Computed values

Within DFT (LDA), a Bi_Ge center in NbGe2 (space group P3212, no. 153) (on 1 of 18 sublattice sites) (remark: doubtful: it includes the strain energy of another functional's geometry) is found to have a substitutional energy of 1.9 eV.
A Sb_Ge center in Fe2Co5Ge (space group Pbam, no. 55) (on 1 of 4 sublattice sites) was studied in DFT-PBEsol (remark: doubtful: it relaxed to a cell whose proportions differ from the given one's by over 8%), where its substitutional energy equals 1.0 eV.
Within DFT-PBEsol, I substituting for Se (3-fold site) in a sheet of HfSe3 (1 in 48) (remark: doubtful) is found to have a substitutional energy of 0.0 eV.
Within DFT-PBEsol, a Pb_Ag center in AgNiTe2 (space group R-3m, no. 166) (on 1 of 7 sublattice sites) (remark: doubtful) is found to have a substitutional energy of 0.1 eV.
Within DFT-r2SCAN, Mo substituting for V in Sc3VO7 (space group C2221) (1 in 4) is found to have a substitutional energy of 1.7 eV.
Within DFT-r2SCAN, a Li_Mg center in MgZnGaAl2 (space group I4mm, no. 107) (on 1 of 5 sublattice sites) is found to have a substitutional energy of -0.4 eV.
A Lu_Nb center in β-Nb2C (space group P-31m, no. 162) (on 1 of 18 sublattice sites) was studied in rev-vdW-DF2 (remark: doubtful: it includes the strain energy of another functional's geometry), where its substitutional energy equals 1.0 eV.
Within DFT-r2SCAN, an Au_Ni center in Zr2Ti3Ni2 (space group C2/m, no. 12) (on 1 of 8 sublattice sites) is found to have a substitutional energy of 0.0 eV.
A Sb_Si center (4-fold site) in ScPt2Si2 (space group P4/nmm, no. 129) (on 1 of 16 sublattice sites) was studied in vdW-DF2 (remark: doubtful: it includes the strain energy of another functional's geometry), where its substitutional energy equals 1.7 eV.
Zn substituting for In (6-fold site) in In3S4 (space group I41/amd) (1 in 12) was studied in PET-MAD-S 1.6 (machine-learned potential) (remark: doubtful), where its substitutional energy equals -0.8 eV.
A Ge_As center in ScAsTe (space group P4/nmm, no. 129) (on 1 of 8 sublattice sites) was studied in DFT (LDA) (remark: doubtful), where its substitutional energy equals 0.4 eV.
Cu substituting for Pt (next to 3 Al and 5 Ru) in Ru3Pt4NiAl4 (space group Cm) (1 in 12) was studied in optB88-vdW (remark: doubtful: it includes the strain energy of another functional's geometry), where its substitutional energy equals 1.2 eV.
A Ga_In center (11-fold site) in Sc3Ni2In4 (space group P-6, no. 174) (on 1 of 12 sublattice sites) was studied in DFT-HSE06, where its substitutional energy equals -0.3 eV.
Within SevenNet-0+D3(BJ) (machine-learned potential), Cl substituting for O (next to 1 Ca, 1 Te and 1 Zr) in CaZr2TeO8 (space group Cmmm) (1 in 16) is found to have a substitutional energy of 1.9 eV.
Within DFT-HSE06, a Li_Ga center in Ca3Mg2Ga (space group C2/m, no. 12) (on 1 of 6 sublattice sites) (remark: doubtful: it includes the strain energy of another functional's geometry) is found to have a substitutional energy of 0.8 eV.
Within DFT-r2SCAN, an Au_Cd center (next to 1 S and 3 Te) in Cd3Zn5S2Te6 (space group Cm, no. 8) (on 1 of 6 sublattice sites) is found to have a substitutional energy of 1.6 eV.
Within optPBE-vdW, Mn substituting for Fe in FeGa3 (space group P42/mnm) (1 in 8) (remark: doubtful: it includes the strain energy of another functional's geometry) is found to have a substitutional energy of 0.5 eV.
Within HSE06+D3(BJ), Sn substituting for Bi (site 3 of 4) in BiBr (space group P-1) (1 in 16) (remark: doubtful: it includes the strain energy of another functional's geometry) is found to have a substitutional energy of 0.9 eV.
I substituting for Br in InSb2O4Br (space group P4/mmm) (1 in 4) was studied in MACE-MPA-0 (machine-learned potential), where its substitutional energy equals 0.7 eV.
Within DFT-PBEsol, an Ag_Ir center in IrNiCu2Al4 (space group Cmm2, no. 35) (on 1 of 4 sublattice sites) is found to have a substitutional energy of 2.5 eV.
A Se_S center (3-fold site) in Hf5S8 (space group R-3m, no. 166) (on 1 of 16 sublattice sites) was studied in DFT-r2SCAN, where its substitutional energy equals 0.5 eV.
Within r2SCAN+SOC, an Al_Sn center (site 3 of 3) in Sn3Ge13 (space group Cm, no. 8) (on 1 of 6 sublattice sites) (remark: doubtful: it includes the strain energy of another functional's geometry) is found to have a substitutional energy of 0.0 eV.
Within DFT (LDA), a Si_Ga center in Sc5Ga2Te (space group Fmmm, no. 69) (on 1 of 8 sublattice sites) (remark: doubtful: it includes the strain energy of another functional's geometry) is found to have a substitutional energy of -0.6 eV.
A Fe_Cu center (site 3 of 3) in Y4CoCu3 (space group Pmm2, no. 25) (on 1 of 12 sublattice sites) was studied in MACE-MPA-0 (machine-learned potential), where its substitutional energy equals 0.8 eV.
Within DFT-r2SCAN, Te substituting for S (site 2 of 3) in Cu2ZnSnS3Se (space group P1) (1 in 12) is found to have a substitutional energy of 0.9 eV.
Within optPBE-vdW, S substituting for Sb (8-fold site) in BaSnZnSb2 (space group Cc) (1 in 12) (remark: doubtful: it includes the strain energy of another functional's geometry) is found to have a substitutional energy of -0.9 eV.
Within DFT-PBEsol, a S_Se center in Ga2Se2Te (space group I41md, no. 109) (on 1 of 12 sublattice sites) is found to have a substitutional energy of -0.2 eV.
An Au_Ga center in CaZn2GaSi (space group I-4m2, no. 119) (on 1 of 5 sublattice sites) was studied in r2SCAN+SOC (remark: doubtful: it includes the strain energy of another functional's geometry), where its substitutional energy equals -0.3 eV.
Within DFT-PBEsol, Bi substituting for Sb in Au7AgIn2Sb2 (space group C2/m) (1 in 4) is found to have a substitutional energy of 0.1 eV.
Within DFT-PBEsol, Sr substituting for Mg in geikielite (MgTiO3) (space group R-3) (1 in 14) (remark: doubtful: two programs disagree under PBEsol) is found to have a substitutional energy of 0.4 eV.
Within PET-OMAD-S (machine-learned potential), a Lu_Sc center (next to 4 As and 2 Se) in Sc5As2Se2 (space group Cmce, no. 64) (on 1 of 20 sublattice sites) is found to have a substitutional energy of 0.6 eV.
Within rVV10, a Sb_Se center (site 3 of 4) in 4Ha-TaSe2 (on 1 of 24 sublattice sites) is found to have a substitutional energy of 2.0 eV.